Calculated properties

At the r2SCAN on HSE06 geometries level, bismuth replacing hafnium (BiHf) in HfSiO4 (I41/amd) (charge 0, spin 1/2, about D2d symmetry, nucleus: Bi with 8 O at 2.21 to 2.35 Å, part of the defect and with the most spin) (remark: the isotropic part lacks core polarization) shows an isotropic ²⁰⁹Bi hyperfine coupling a of 34528 MHz and an axial ²⁰⁹Bi hyperfine coupling b (A∥ = a + 2b) of 6.54 MHz.

According to DD-PBE0 on HSE06 geometries, bismuth replacing silicon (BiSi) in Si2N2O (Cmc21) (charge 0, spin 1/2, about C1 symmetry, nucleus: Bi with 1 O at 2.10 Å and 3 N at 2.10 to 2.12 Å, part of the defect, 2.1 Å from the atom with the most spin) (remark: the isotropic part lacks core polarization) has an isotropic ²⁰⁹Bi hyperfine coupling a of 20135 MHz and an axial ²⁰⁹Bi hyperfine coupling b (A∥ = a + 2b) of 84.7 MHz.